Relaxed structures from a DFT study of AlH(CH3)2 adsorbed on Al-terminated NiAl(100)

They can include metastable forms and reference structures, such as a clean host or a free molecule. Learned potentials proposed many of the starting structures, and made any amorphous part.

A slab (Al49C2H7Ni36), relaxed in rev-vdW-DF2 with the first 48 atoms held:
94
Lattice="10.3862 0 0 -3.9947 9.5872 0 0 0 27.5" pbc="T T F"
Al 1.997 0.4 6
Al 5.992 1.198 6
Al -0.399 1.997 6
Al 3.595 2.796 6
Al 7.59 3.595 6
Al 1.198 4.394 6
Al 5.193 5.193 6
Al -1.198 5.992 6
Al 2.796 6.791 6
Al 6.791 7.59 6
Al 0.399 8.389 6
Al 4.394 9.188 6
Ni 0 0 7.44
Ni 3.995 0.799 7.44
Ni 7.989 1.598 7.44
Ni 1.598 2.397 7.44
Ni 5.593 3.196 7.44
Ni -0.799 3.995 7.44
Ni 3.196 4.794 7.44
Ni 7.19 5.593 7.44
Ni 0.799 6.392 7.44
Ni 4.794 7.19 7.44
Ni -1.598 7.989 7.44
Ni 2.397 8.788 7.44
Al 1.997 0.4 8.881
Al 5.992 1.198 8.881
Al -0.399 1.997 8.881
Al 3.595 2.796 8.881
Al 7.59 3.595 8.881
Al 1.198 4.394 8.881
Al 5.193 5.193 8.881
Al -1.198 5.992 8.881
Al 2.796 6.791 8.881
Al 6.791 7.59 8.881
Al 0.399 8.389 8.881
Al 4.394 9.188 8.881
Ni 0 0 10.321
Ni 3.995 0.799 10.321
Ni 7.989 1.598 10.321
Ni 1.598 2.397 10.321
Ni 5.593 3.196 10.321
Ni -0.799 3.995 10.321
Ni 3.196 4.794 10.321
Ni 7.19 5.593 10.321
Ni 0.799 6.392 10.321
Ni 4.794 7.19 10.321
Ni -1.598 7.989 10.321
Ni 2.397 8.788 10.321
Al -0.415 1.995 11.746
Al 2.023 0.416 11.765
Al 5.975 1.207 11.77
Al 3.598 2.791 11.793
Al 7.57 3.579 11.759
Al 1.201 4.429 11.763
Al 5.186 5.166 11.774
Al -1.19 6.003 11.754
Al 2.798 6.786 11.794
Al 6.813 7.581 11.758
Al 0.399 8.394 11.773
Al 4.388 9.179 11.772
Ni 0.031 0.008 13.166
Ni 7.956 1.564 13.233
Ni 1.538 2.467 13.193
Ni -0.816 3.987 13.172
Ni 7.2 5.557 13.192
Ni 4.814 7.176 13.186
Ni 2.371 8.805 13.2
Ni 4.044 0.739 13.337
Ni 5.578 3.162 13.34
Ni 3.188 4.796 13.289
Ni 0.805 6.459 13.28
Ni -1.552 8.015 13.258
Al 1.957 0.456 14.567
Al -0.423 2.008 14.581
Al 3.536 2.767 14.611
Al 7.614 3.589 14.602
Al 1.16 4.441 14.602
Al 5.205 5.221 14.618
Al -1.215 5.959 14.558
Al 6.827 7.577 14.582
Al 4.537 9.171 14.637
Al 6.042 1.164 14.686
Al 2.839 6.839 14.724
Al 0.386 8.347 14.833
H 6.146 0.756 16.334
Al 3.062 8.769 16.672
C -0.033 8.326 16.814
H -1.132 8.277 16.918
H 0.378 7.443 17.331
H 0.294 9.228 17.354
C 3.083 8.698 18.638
H 3.827 7.958 18.971
H 7.361 0.091 19.052
H 2.106 8.416 19.056

A slab (Al49C2H7Ni36), relaxed in rev-vdW-DF2 with the first 48 atoms held:
94
Lattice="10.3862 0 0 -3.9947 9.5872 0 0 0 27.5" pbc="T T F"
Al 1.997 0.4 6
Al 5.992 1.198 6
Al -0.399 1.997 6
Al 3.595 2.796 6
Al 7.59 3.595 6
Al 1.198 4.394 6
Al 5.193 5.193 6
Al -1.198 5.992 6
Al 2.796 6.791 6
Al 6.791 7.59 6
Al 0.399 8.389 6
Al 4.394 9.188 6
Ni 0 0 7.44
Ni 3.995 0.799 7.44
Ni 7.989 1.598 7.44
Ni 1.598 2.397 7.44
Ni 5.593 3.196 7.44
Ni -0.799 3.995 7.44
Ni 3.196 4.794 7.44
Ni 7.19 5.593 7.44
Ni 0.799 6.392 7.44
Ni 4.794 7.19 7.44
Ni -1.598 7.989 7.44
Ni 2.397 8.788 7.44
Al 1.997 0.4 8.881
Al 5.992 1.198 8.881
Al -0.399 1.997 8.881
Al 3.595 2.796 8.881
Al 7.59 3.595 8.881
Al 1.198 4.394 8.881
Al 5.193 5.193 8.881
Al -1.198 5.992 8.881
Al 2.796 6.791 8.881
Al 6.791 7.59 8.881
Al 0.399 8.389 8.881
Al 4.394 9.188 8.881
Ni 0 0 10.321
Ni 3.995 0.799 10.321
Ni 7.989 1.598 10.321
Ni 1.598 2.397 10.321
Ni 5.593 3.196 10.321
Ni -0.799 3.995 10.321
Ni 3.196 4.794 10.321
Ni 7.19 5.593 10.321
Ni 0.799 6.392 10.321
Ni 4.794 7.19 10.321
Ni -1.598 7.989 10.321
Ni 2.397 8.788 10.321
Al 4.385 9.194 11.746
Al 2.031 0.418 11.751
Al 5.971 1.196 11.772
Al -0.401 2.025 11.768
Al 3.595 2.784 11.765
Al 7.602 3.622 11.773
Al 1.188 4.384 11.776
Al 5.174 5.197 11.761
Al -1.193 5.986 11.793
Al 2.786 6.785 11.771
Al 6.803 7.573 11.754
Al 0.412 8.357 11.794
Ni 0.038 0.008 13.077
Ni 4.806 7.233 13.147
Ni 7.99 1.592 13.157
Ni 5.596 3.237 13.193
Ni -1.646 8.033 13.227
Ni 4.014 0.718 13.321
Ni 1.572 2.42 13.269
Ni -0.765 3.993 13.35
Ni 3.135 4.756 13.27
Ni 7.145 5.62 13.291
Ni 0.851 6.274 13.306
Ni 2.428 8.811 13.285
Al 3.634 2.765 14.545
Al 1.968 0.421 14.619
Al 6.03 1.243 14.61
Al 7.58 3.586 14.601
Al 5.133 5.216 14.598
Al -1.23 6.047 14.589
Al 2.868 6.81 14.581
Al 0.41 8.289 14.61
Al 4.462 9.21 14.634
Al -0.465 1.935 14.66
Al 6.723 7.613 14.689
Al 1.204 4.34 14.849
H 1.675 0.331 16.284
Al 6.32 9.567 16.572
C 1.26 4.347 16.847
H 1.567 3.365 17.244
H 1.968 5.098 17.233
H 0.267 4.576 17.268
C 10.266 0.026 18.542
H 0.18 1.015 18.919
H 5.252 9.405 18.903
H -3.438 8.86 18.972

A slab (Al49C2H7Ni36), relaxed in rev-vdW-DF2 with the first 48 atoms held:
94
Lattice="10.3862 0 0 -3.9947 9.5872 0 0 0 27.5" pbc="T T F"
Al 1.997 0.4 6
Al 5.992 1.198 6
Al -0.399 1.997 6
Al 3.595 2.796 6
Al 7.59 3.595 6
Al 1.198 4.394 6
Al 5.193 5.193 6
Al -1.198 5.992 6
Al 2.796 6.791 6
Al 6.791 7.59 6
Al 0.399 8.389 6
Al 4.394 9.188 6
Ni 0 0 7.44
Ni 3.995 0.799 7.44
Ni 7.989 1.598 7.44
Ni 1.598 2.397 7.44
Ni 5.593 3.196 7.44
Ni -0.799 3.995 7.44
Ni 3.196 4.794 7.44
Ni 7.19 5.593 7.44
Ni 0.799 6.392 7.44
Ni 4.794 7.19 7.44
Ni -1.598 7.989 7.44
Ni 2.397 8.788 7.44
Al 1.997 0.4 8.881
Al 5.992 1.198 8.881
Al -0.399 1.997 8.881
Al 3.595 2.796 8.881
Al 7.59 3.595 8.881
Al 1.198 4.394 8.881
Al 5.193 5.193 8.881
Al -1.198 5.992 8.881
Al 2.796 6.791 8.881
Al 6.791 7.59 8.881
Al 0.399 8.389 8.881
Al 4.394 9.188 8.881
Ni 0 0 10.321
Ni 3.995 0.799 10.321
Ni 7.989 1.598 10.321
Ni 1.598 2.397 10.321
Ni 5.593 3.196 10.321
Ni -0.799 3.995 10.321
Ni 3.196 4.794 10.321
Ni 7.19 5.593 10.321
Ni 0.799 6.392 10.321
Ni 4.794 7.19 10.321
Ni -1.598 7.989 10.321
Ni 2.397 8.788 10.321
Al 1.991 0.401 11.775
Al 5.985 1.188 11.773
Al -0.398 2.008 11.769
Al 3.6 2.774 11.777
Al 7.593 3.599 11.755
Al 1.21 4.396 11.767
Al 5.203 5.198 11.769
Al -1.195 5.998 11.782
Al 2.8 6.786 11.775
Al 6.789 7.601 11.767
Al 0.401 8.391 11.766
Al 4.372 9.184 11.777
Ni 7.982 1.618 13.217
Ni 5.614 3.197 13.217
Ni -0.801 4.028 13.235
Ni 7.222 5.604 13.235
Ni 0.781 6.411 13.244
Ni -1.572 7.98 13.244
Ni 10.328 0.026 13.258
Ni 4.001 0.74 13.308
Ni 1.598 2.405 13.257
Ni 3.242 4.75 13.258
Ni 4.801 7.194 13.257
Ni 2.34 8.771 13.308
Al 1.953 0.398 14.584
Al 6.009 1.224 14.611
Al -0.42 2.034 14.616
Al 3.618 2.761 14.621
Al 7.594 3.601 14.613
Al 1.206 4.412 14.582
Al 5.235 5.188 14.616
Al 2.812 6.75 14.584
Al 6.805 7.604 14.582
Al 4.353 9.195 14.621
Al 0.368 8.341 14.715
Al -1.221 5.958 14.765
H 0.346 8.309 16.392
Al -0.579 6.916 17.154
H 1.726 5.712 17.546
H -2.582 8.574 17.547
C 0.844 5.968 18.155
C -2.004 7.859 18.156
H 0.452 5.023 18.568
H -2.724 7.132 18.568
H 1.195 6.577 19.004
H -1.578 8.418 19.006

A slab (Al49C2H7Ni36), relaxed in rev-vdW-DF2 with the first 48 atoms held:
94
Lattice="10.3862 0 0 -3.9947 9.5872 0 0 0 27.5" pbc="T T F"
Al 1.997 0.4 6
Al 5.992 1.198 6
Al -0.399 1.997 6
Al 3.595 2.796 6
Al 7.59 3.595 6
Al 1.198 4.394 6
Al 5.193 5.193 6
Al -1.198 5.992 6
Al 2.796 6.791 6
Al 6.791 7.59 6
Al 0.399 8.389 6
Al 4.394 9.188 6
Ni 0 0 7.44
Ni 3.995 0.799 7.44
Ni 7.989 1.598 7.44
Ni 1.598 2.397 7.44
Ni 5.593 3.196 7.44
Ni -0.799 3.995 7.44
Ni 3.196 4.794 7.44
Ni 7.19 5.593 7.44
Ni 0.799 6.392 7.44
Ni 4.794 7.19 7.44
Ni -1.598 7.989 7.44
Ni 2.397 8.788 7.44
Al 1.997 0.4 8.881
Al 5.992 1.198 8.881
Al -0.399 1.997 8.881
Al 3.595 2.796 8.881
Al 7.59 3.595 8.881
Al 1.198 4.394 8.881
Al 5.193 5.193 8.881
Al -1.198 5.992 8.881
Al 2.796 6.791 8.881
Al 6.791 7.59 8.881
Al 0.399 8.389 8.881
Al 4.394 9.188 8.881
Ni 0 0 10.321
Ni 3.995 0.799 10.321
Ni 7.989 1.598 10.321
Ni 1.598 2.397 10.321
Ni 5.593 3.196 10.321
Ni -0.799 3.995 10.321
Ni 3.196 4.794 10.321
Ni 7.19 5.593 10.321
Ni 0.799 6.392 10.321
Ni 4.794 7.19 10.321
Ni -1.598 7.989 10.321
Ni 2.397 8.788 10.321
Al 7.57 3.575 11.736
Al 5.175 5.18 11.737
Al -1.199 6.012 11.737
Al 6.8 7.615 11.749
Al 2.013 0.409 11.796
Al 5.978 1.191 11.815
Al -0.379 1.989 11.773
Al 3.596 2.774 11.793
Al 1.199 4.372 11.76
Al 2.791 6.792 11.76
Al 0.401 8.414 11.783
Al 4.404 9.201 11.767
Ni 7.184 5.581 13.109
Ni 4.806 7.196 13.142
Ni 8.03 1.606 13.216
Ni -0.862 4.014 13.15
Ni 0.789 6.353 13.177
Ni 0.028 0.013 13.323
Ni 1.626 2.391 13.32
Ni 5.569 3.197 13.251
Ni 3.178 4.779 13.255
Ni -1.609 8.012 13.27
Ni 2.411 8.793 13.279
Ni 4.021 0.801 13.476
Al 5.231 5.242 14.541
Al -0.421 2.067 14.609
Al 7.571 3.635 14.589
Al 1.111 4.425 14.592
Al -1.254 5.969 14.574
Al 2.836 6.761 14.591
Al 6.774 7.522 14.578
Al 0.434 8.225 14.594
Al 4.42 9.153 14.622
Al 1.964 0.383 14.694
Al 6.17 1.246 14.741
Al 3.596 2.912 14.703
Al 4.144 0.771 16.177
H 0.409 8.553 16.266
C 3.656 3.028 16.805
C 2.151 0.32 16.911
H 2.766 3.677 16.93
H -2.364 8.934 16.895
H 4.557 3.625 17.012
H 1.438 1.123 17.149
H 3.573 2.333 17.663
H 2.78 0.216 17.823

A slab (Al49C2H7Ni36), relaxed in rev-vdW-DF2 with the first 48 atoms held:
94
Lattice="10.3862 0 0 -3.9947 9.5872 0 0 0 27.5" pbc="T T F"
Al 1.997 0.4 6
Al 5.992 1.198 6
Al -0.399 1.997 6
Al 3.595 2.796 6
Al 7.59 3.595 6
Al 1.198 4.394 6
Al 5.193 5.193 6
Al -1.198 5.992 6
Al 2.796 6.791 6
Al 6.791 7.59 6
Al 0.399 8.389 6
Al 4.394 9.188 6
Ni 0 0 7.44
Ni 3.995 0.799 7.44
Ni 7.989 1.598 7.44
Ni 1.598 2.397 7.44
Ni 5.593 3.196 7.44
Ni -0.799 3.995 7.44
Ni 3.196 4.794 7.44
Ni 7.19 5.593 7.44
Ni 0.799 6.392 7.44
Ni 4.794 7.19 7.44
Ni -1.598 7.989 7.44
Ni 2.397 8.788 7.44
Al 1.997 0.4 8.881
Al 5.992 1.198 8.881
Al -0.399 1.997 8.881
Al 3.595 2.796 8.881
Al 7.59 3.595 8.881
Al 1.198 4.394 8.881
Al 5.193 5.193 8.881
Al -1.198 5.992 8.881
Al 2.796 6.791 8.881
Al 6.791 7.59 8.881
Al 0.399 8.389 8.881
Al 4.394 9.188 8.881
Ni 0 0 10.321
Ni 3.995 0.799 10.321
Ni 7.989 1.598 10.321
Ni 1.598 2.397 10.321
Ni 5.593 3.196 10.321
Ni -0.799 3.995 10.321
Ni 3.196 4.794 10.321
Ni 7.19 5.593 10.321
Ni 0.799 6.392 10.321
Ni 4.794 7.19 10.321
Ni -1.598 7.989 10.321
Ni 2.397 8.788 10.321
Al 7.592 3.592 11.739
Al 5.179 5.193 11.741
Al 1.983 0.399 11.769
Al 5.992 1.188 11.763
Al -0.386 2.003 11.773
Al 3.584 2.79 11.774
Al 1.196 4.391 11.786
Al -1.194 6.017 11.771
Al 2.789 6.785 11.775
Al 6.802 7.606 11.769
Al 0.404 8.368 11.77
Al 4.406 9.186 11.781
Ni 5.586 3.2 13.149
Ni 3.971 0.754 13.179
Ni 8 1.609 13.205
Ni -0.846 4.033 13.208
Ni 7.172 5.579 13.166
Ni 4.809 7.159 13.191
Ni 0.03 0.024 13.314
Ni 1.637 2.371 13.3
Ni 3.194 4.772 13.264
Ni 0.806 6.376 13.32
Ni -1.593 8.048 13.321
Ni 2.402 8.803 13.27
Al 6.014 1.259 14.612
Al -0.437 2.056 14.591
Al 7.551 3.605 14.595
Al 1.179 4.362 14.631
Al 5.213 5.169 14.603
Al -1.252 5.998 14.602
Al 2.847 6.786 14.607
Al 6.771 7.541 14.588
Al 0.441 8.382 14.637
Al 4.406 9.181 14.625
Al 2.005 0.433 14.727
Al 3.678 2.794 14.677
H 0.409 8.725 16.294
Al 4.095 0.903 16.615
H 0.857 0.127 16.666
C 1.917 0.382 16.858
H 1.854 1.292 17.478
H -1.719 9.123 17.467
C 4.579 1.07 18.516
H 5.67 1.173 18.619
H 4.118 1.969 18.956
H 4.259 0.198 19.106
